When Sm3O4Br (space group Cmcm) is calculated with DFT-PBE (remark: 4f moments left out), the magnetic moment is 0.00 μ_B/atom.